rhombohedral copper scandium selenide (Cu3ScSe3) (R-3)
functional: DFT (r2SCAN)
K0: 71 GPa

monoclinic YPS4 (P21/c)
functional: r2SCAN+rVV10
K0: 24 GPa

orthorhombic Fe2Ir intermetallic (Cmcm)
functional: DFT (r2SCAN)
K0: 221 GPa

cubic MnZn6 intermetallic (Fm-3m)
functional: DFT (r2SCAN)
K0: 83 GPa

orthorhombic Ba3Ca3Ag4 intermetallic (Amm2)
functional: DFT (r2SCAN)
K0: 24 GPa

orthorhombic scandium gallium sulfide (Sc4GaS2) (Cmcm)
functional: DFT (r2SCAN)
K0: 90 GPa

orthorhombic Hf4TiRh3 intermetallic (Pmmm)
functional: DFT (r2SCAN)
K0: 162 GPa

orthorhombic BaTeF6 (Fdd2)
functional: DFT (r2SCAN)
K0: 35 GPa